| compound | space group | system | method | remark | result |
|---|---|---|---|---|---|
| Al/V co-doped orthorhombic Pbcn HfO2 with 9.38% Al and 9.38% V on the cation sites | - | stress-free, one quasi-random Hf26Al3V3O64 cell | r2SCAN | not checked against measurements | pseudocubic short-axis length 4.830 angstrom; intermediate edge length of the pseudocubic cell 5.128 angstrom; longest pseudocubic lattice parameter 5.680 angstrom |
| diamond cubic Si | Fd-3m | Li on Si's site, charge -1, 2 unpaired electrons | HSE06 (partly with r2SCAN force constants) + T-matrix | not checked against measurements; leaves out scattering by the defect's spin or reorientation; rough, as its electronic state depends on the k-points; rough, as an atom is too loosely held to be harmonic | lowest resonance frequency of phonon scattering from scattering phase shifts, sharp and broad resonances alike 0.93 THz |
| m-HfO2 | - | F-for-O substitution adjacent to a Ti-for-Hf substitution, charge 0, spin 1/2, on the O site with 3 Hf at a mean 2.08 Å, about C1 symmetry, nucleus: Hf with 7 O at 2.05 to 2.26 Å, 3.57 Å from the atom with the most spin | DD-PBE0 on HSE06 geometries | hardly checked against measurements for such a metal; the isotropic part lacks core polarization | ¹⁷⁷Hf Fermi contact hyperfine interaction 3.68 MHz; dipolar ¹⁷⁷Hf hyperfine coupling constant T (A∥ = a_iso + 2T) 0.19 MHz |
| reaction SiH2Cl2* → SiHCl2* + H* on Si-terminated PtSi(011) (axes b < a < c) precovered with 17.7 Pt per nm² | - | 1.58 nm² cell | r2SCAN+rVV10//rev-vdW-DF2 | the same calculation in rev-vdW-DF2 missed its lab check on clean surfaces' barriers | apparent activation energy relative to the gas-phase reactant -0.80 eV |
| bare monoclinic ZrO2(-111) | - | surface O atom (bonded to H and 2 Zr; 0.1 Å above the adsorbate-free surface's top heavy atom) beside reacted EtCOOH (split into C3H5O2 (on Zr) and H (on O)), coverage 0.75 per nm² | HSE06 ΔSCF on r2SCAN+rVV10 geometries | its lab check passed, but had no case like this; other products may be lower | O 1s binding energy (referenced to the vacuum level of the adsorbate-free surface, calibrated to one measured line) 536.91 eV; oxygen 1s core-electron binding energy shift (ΔCEBE) from the same level in the substrate 1.73 eV |
| amorphous In-Zn oxide (In:Zn = 2:1) | - | O atom (bonded to 4 In; 3.84 Å from the defect) at an O vacancy with one H 4.4 Å away (charge -1; as H on metal; the missing O was bonded to 2 In and 2 Zn; the metals nearest to the vacant site are In at 1.8 Å, In at 2.0 Å, Zn at 2.2 Å, Zn at 3.2 Å and In at 3.5 Å) | HSE06 on r2SCAN geometries | such values missed their lab check; a learned potential made the glass; the structure isn't a minimum in HSE06; it may ionize in a larger cell; metals trap two of the electrons, and in HSE06 such forms are almost never as stable as charge +1 | C_Q(¹⁷O) -2.98 MHz |
| substitutional yttrium at the Hf site in the 180° polarization domain wall lying on (010) in Pca2_1 HfO2 | - | with the tetragonal pattern kept and the polar layers in register, at +1% biaxial strain across the polar axis, charge -1, defect at (0, 0, 0) of the non-polar parent's cell, one defect per 53 Å² of wall, wall moving with oxygen staying in its cation tetrahedron | PBEsol on r2SCAN+rVV10 geometries | not checked against measurements; uncorrected for its images' field, which can attract the wall | energy barrier for the DW to step through the point defect, easy direction of motion 0.157 eV; ΔE‡ of the domain-wall step through the defect, harder direction 0.170 eV; overall DW propagation barrier across the defect site (easier direction) 0.392 eV; ΔE_barrier for the DW to pass the defect, overall, harder direction 0.410 eV |
| freestanding Hf0.5Zr0.5O2 membrane with (111) faces and 6 cation layers, derived from the polar oIII polymorph (Pca2_1) | - | polar axis c, Hf and Zr in alternate planes, with 1 × (OH⁻ added on the positive face and H⁺ added on the negative face), doped with 1 Ge for Hf per 45 Å² cell, dopants in the outermost cation layer at the polarization's negative face | PBEsol on r2SCAN+rVV10 geometries | the same calculation in r2SCAN+rVV10 missed its lab check; includes a lasting rearrangement of the host | E_seg(Ge) vs. slab center, negative means segregation is favored -0.577 eV per Ge |
| amorphous In-Zn mixed oxide with a molar In-to-Zn ratio of 1:5 | - | Zn atom (neighbours O at 1.94, 2.00 and 2.01 Å; H at 1.74 Å; nearest metal Zn at 2.74 Å; 1.74 Å from the defect) at an O vacancy holding one H (charge +1; as H on metal; the missing O was bonded to 2 In and 1 Zn; nearest metals Zn at 2.0 Å, In at 2.1 Å, In at 2.5 Å, Zn at 2.8 Å and Zn at 3.2 Å) | LAK on r2SCAN geometries | such values missed their lab check; a learned potential made the glass | ⁶⁷Zn C_Q 11.8 MHz; asymmetry parameter η of the electric field gradient tensor 0.73 |
| initially bare GaN(10-10), after replacing 6.1 N per nm² by 3 F each | - | 0.99 nm² cell | rev-vdW-DF2//r2SCAN+rVV10 | a rebuilt layer, which a real surface needn't reach | shift of the vacuum level from the unmodified surface, relative to the potential deep in the slab 2.61 eV |
| SiCl2* dissociation to SiCl* + Cl* over Si-precovered, Si-terminated Mo3Si(110) (14.8 adatoms/nm²) | - | 1.35 nm² cell | rev-vdW-DF2 | this method missed its lab check on clean surfaces' barriers; the surface itself rearranges; the layer rearranges into a higher form than its reference, and a lower one may exist; the layer has a lower arrangement that the search missed | reverse barrier referenced to the products adsorbed separately 0.45 eV |
| gas-phase protolysis Mo((CH3)3CN)2Cl2 + N2H4 → Mo((CH3)3CN)2(NH2NH)Cl + HCl | - | - | ωB97X-D3(BJ) | - | S(TS) − ΣS(isolated starting reactants) at 298 K and 1 bar for step 2 of 2 on the singlet path -165.3 J/(mol K); vibrational zero-point term in H(TS) − H(separated reactants) for elementary step 2 of 2 along the singlet route -6.9 kJ/mol |
| Q³ α-cristobalite SiO2(101) surface (4.9 SiOH nm⁻²) | - | band of the Si-O stretch of OH bonded to Si (mixed with the bend of OH bonded to Si; motion of the slab's own bonds; the higher in wavenumber of 2 such; 2 modes per cell) at the reacting site after the step O-SiMe3* + AlMe2(OiPr) → O-AlMe(OiPr)* + SiMe4 (earlier: SiMe3(NMe2) binds at O-H and loses NMe2 as HNMe2), 1.6 nm² cell | r2SCAN+rVV10 | not checked against measurements; the product may have lower forms | per-cell infrared absorption intensity for light polarized normal to the surface 86 km/mol |
| a-InGaZnO4 cooled at a rate of 270 × 10¹² K/s | - | O atom (bonded to 1 In, 1 Ga and 1 Zn; 3.95 Å from the defect) at an O vacancy (charge +2; the missing O was bonded to 1 In, 1 Ga and 1 Zn; nearest metals Zn at 1.9 Å, In at 2.2 Å, Zn at 2.5 Å, Ga at 3.1 Å and Zn at 3.4 Å) | r2SCAN | such values missed their lab check; a learned potential made the glass; includes a lasting rearrangement of the glass | C_Q(¹⁷O) 5.13 MHz; asymmetry parameter η of the electric field gradient tensor 0.34 |
| 4H-SiC | - | vanadium-for-Si substitution adjacent to a native C interstitial, 4H polytype, charge -1, on the Si site with 4 C at 1.88 to 1.89 Å and the C site with 4 Si at 1.89 Å, atom: C with 1 C at 1.39 Å and 1 V at 1.63 Å, part of the defect | HSE06 ΔSCF on r2SCAN geometries | such values missed their lab check | C 1s XPS chemical shift vs. the mean of all carbon sites in the defect-free crystal -1.19 eV |
| freestanding Hf0.5Zr0.5O2 membrane with (011) faces and 8 cation layers, derived from the polar oIII polymorph (Pca2_1) | - | polar axis c, Hf and Zr in alternate planes, with 3 × (O replaced by NH) on each face per 37 Å² cell | HSE06 on r2SCAN+rVV10 geometries | not checked against measurements; the bare film is only metastable; it may have no barrier to the lower form; sensitive to the arrangement of H; only metastable | change in ionization potential relative to the bare film (from the bulk VBM, averaged over both surfaces) -0.99 eV |
| amorphous phase of In-Ga-Zn-O with 3:1:1 cation stoichiometry | - | O atom (bonded to 3 In; 4.00 Å from the defect) at an O vacancy with one H 3.4 Å away (charge -1; as H on metal; the missing O was bonded to 2 In, 1 Ga and 1 Zn; the metals nearest to the vacant site are In at 1.9 Å, In at 1.9 Å, In at 2.5 Å, Zn at 2.5 Å and Ga at 3.3 Å) | r2SCAN | not checked against measurements; a learned potential made the glass; metals trap two of the electrons, and in HSE06 such forms are almost never as stable as charge +1; without the cell's charged background, about 0.2 eV higher per unit of positive charge; with the core hole its sign may differ | initial-state chemical shift of the O 1s binding energy from its mean in the defect-free film -0.42 eV; O 1s BE shift (initial state only, same atom, defective minus pristine) -0.13 eV |
| gaseous Ti(OMe)3(OSiMe3)⁻ | - | doublet, anion of: trimethoxo(trimethylsiloxo)titanium | ωB97X-D3(BJ) | - | min. Ti-O distance (centre to ligand) 1.904 angstrom; longest Ti–O distance from the central atom to a ligand 1.928 angstrom; O-Ti-O bond angle (min.) 104 degrees; θ_max(O–Ti–O) 120 degrees |
| aqueous-phase scission of the tantalum–oxygen bond in TaO(OH)2-OTaO(OH)2 (a molecular model for Ta2O5) by the F⁻ ion | - | 3 further explicit waters, etchant at 1 mol/L, a path on which the metal first binds the new group | ωB97M-V/C-PCM//B3LYP-D4 | this method missed its lab check; the change with temperature is unreliable; the metal has fewer neighbors than in many solids, so may react far more easily than its film; the metal may hold too few waters; ωB97M-V's barriers on metals are below measured ones; forms with a further bridge, which can be much lower, were left out | decadic logarithm of the Eyring–Polanyi rate per bond in s⁻¹ at 80 °C with etchant at 1 mol dm⁻³ 1.7 |
| the aqueous equilibrium [Ca(C6H5O7)(H2O)5]⁻ ⇌ [Ca(C6H5O7)(OH)(H2O)3]²⁻ + H2O + H⁺ | - | ligand, in any protonation state: citrate | r2SCAN-D4/SMD//B3LYP-D4 with no outer waters and a literature proton hydration energy | the same calculation in ωB97M-V/SMD missed its lab check; the method's mean absolute error on like measurements is 4.0 log units | acid dissociation constant (pKa) at 25 °C 16.5 |
| InAl3As4 | P-43m | Ru-for-In substitution, an ordered alloy | r2SCAN with HSE06 band edges | less sure for a partly filled d or f shell | (1+/0) CTL above the VBM 0.94 eV; (1+/0) CTL below the CBM 1.21 eV; (0/1-) CTL above the VBM 1.55 eV; (0/1-) CTL below the CBM 0.60 eV |
| bare (110) surface of NiAl | - | ordered monolayer of the sulfonic acid C8H18O3S (R-SO3H → RSO3* + ½ H2, R = octyl), 4.33 molecules per nm², 1 per cell | rev-vdW-DF2 | not checked against measurements | SAM formation energy per molecule vs the unfunctionalized surface and gas-phase precursor (negative if exothermic) -2.42 eV; energy change per unit area on reaction of the gas with the uncoated surface (negative if energy is released) -10.5 eV/nm²; work function of the bare surface 4.97 eV |
| solution-phase equilibrium [Ca(NO3)(H2O)6]⁺ ⇄ [Ca(NO3)(OH)(H2O)5] + H⁺ (solvent: water) | - | ligand, in any protonation state: nitrate | PBE0-D3(BJ)/SMD//B3LYP-D4 with no outer waters and a literature proton hydration energy | the same calculation in ωB97M-V/SMD missed its lab check; the method's mean absolute error on like measurements is 4.1 log units | acid dissociation constant (pKa) at 25 °C 17.4 |
| gaseous ZnMe(SiMe3) | - | name: methyl(trimethylsilyl)zinc | G0W0@ωB97X-D3(BJ)//ωB97X-D3(BJ) | not checked against measurements | IE of occupied level 2, numbered from the top with degenerate levels merged 10.7 eV; IE of occupied level 3, numbered from the top with degenerate levels merged 10.9 eV; IE of occupied level 4, numbered from the top with degenerate levels merged 13.3 eV; IE of occupied level 5, numbered from the top with degenerate levels merged 13.6 eV; IE of occupied level 6, numbered from the top with degenerate levels merged 14.3 eV; IE of occupied level 7, numbered from the top with degenerate levels merged 15.2 eV |
| clean amorphous Al2O3 surface | - | Si atom (in C3H9Si; bonded to 3 C, and to O of the surface) of reacted SiMe3Cl (split into C3H9Si (on O) and Cl (on Al)), coverage 0.90 per nm² | r2SCAN on r2SCAN+rVV10 geometries | one small patch, and a learned potential made the glass; other products may be lower | net Bader charge of the silicon atom in the ground state 2.88 e; QTAIM charge of Si in the presence of the core hole, including the hole's charge 2.12 e; increase in the adsorbate's Bader electron population with the core hole (an overestimate of the charge transfer) 0.21 |
| Cu | Fm-3m | substitutional Si-Ti pair (both on Cu sites), 108-site supercell, 3.57 Å apart, on lattice sites 3.57 Å apart, sharing 4 host neighbours | r2SCAN | this method missed its lab check on indium's pairs in Cu and Ag | Eb (positive if bound) -0.016 eV |
| amorphous Hf2Si2O5N2 | - | one N2 molecule, at one cell's bottleneck, in a ring of 4 Hf, 2 Si, 1 N and 5 O atoms, centred 1.08 Å from the nearest atom of the undisturbed glass, closest contact N to O 2.35 Å | rev-vdW-DF2 on r2SCAN+rVV10 geometries | not checked against measurements; a learned potential made the glass; bonds of the glass change; for the intact gas, which may also react with the glass; the barrier is only a lower bound for its path | gas permeation barrier, taken as the maximum insertion energy along the easiest path through the glass with respect to the free gas 3.76 eV; activation energy for diffusion, from the most stable site to the top of the easiest path through the glass 4.24 eV |
| gas-phase ligand exchange Ru(Me-amd)2(CO)2 + BCl3 → Ru(Me-amd)Cl(CO)2 + BCl2N(C(CH3)(NCH3))(CH3) | - | Me-amd: N,N'-dimethylacetamidinate | ωB97M-V//ωB97X-D3(BJ) | - | transmission coefficient κ (Eckart tunneling, highest TS, 100 °C) 1; transmission coefficient κ (Eckart tunneling, highest TS, 200 °C) 1; transmission coefficient κ (Eckart tunneling, highest TS, 300 °C) 1; transmission coefficient κ (Eckart tunneling, highest TS, 400 °C) 1 |
| wurtzite ZnO | P63mc | Ag on Zn's site next to Li on Zn's site, charge 0, spin 1, about Cs symmetry, nucleus: Zn with 4 O at 1.95 to 2.01 Å, 3.26 Å from the atom with the most spin | r2SCAN on HSE06 geometries | - | zinc-67 nuclear quadrupole coupling constant (NQCC) 10.7 MHz; ∫(ρ↑ − ρ↓) dV over the atom's Voronoi cell 0.009 electrons |
| IrSi | Pnma | Nb diffusion via vacancies, on Ir's site, paired with a vacancy of Ir, axes b < a < c | optB86b-vdW on r2SCAN geometries | not checked against measurements | impurity–vacancy binding energy (positive if attractive) 0.17 eV |
| hexagonal La2O3 | P-3m1 | F-for-O substitution adjacent to a N-for-O substitution, charge -1, spin 1/2, on the O site with 6 La at a mean 2.73 Å and the O site with 4 La at a mean 2.39 Å, about Cs symmetry, nucleus: La with 1 N at 2.33 Å, 5 O at 2.35 to 2.89 Å and 1 F at 2.82 Å, 3.73 Å from the atom with the most spin, mean of 2 alike | r2SCAN on HSE06 geometries | hardly checked against measurements for such a metal; this charge is never the stable one; the defect's images may have set the spin's place; the orbital term is left out, and may be large; the isotropic part lacks core polarization | ¹³⁹La isotropic hyperfine coupling constant -11.4 MHz; anisotropic ¹³⁹La hyperfine coupling constant b (A∥ = a + 2b) 1.91 MHz |
| amorphous In-Ga mixed oxide with a molar In-to-Ga ratio of 1:2 | - | O atom (bonded to 1 In and 2 Ga; to 2 In and 2 Ga without the defect; 2.40 Å from the defect) at interstitial H (charge -1; as H on metal; nearest metals In at 1.7 Å, In at 2.3 Å, Ga at 3.0 Å, In at 3.1 Å and Ga at 3.1 Å) | LAK on r2SCAN geometries | such values missed their lab check; a learned potential made the glass; usually not the lowest form at this charge | C_Q(¹⁷O) -3.21 MHz |